First-principles data

* Sn2S3Se (space group Imm2), Cl substituting for Se, 1 in 4: revPBE (remark: doubtful: it includes the strain energy of another functional's geometry) substitutional energy -0.49 eV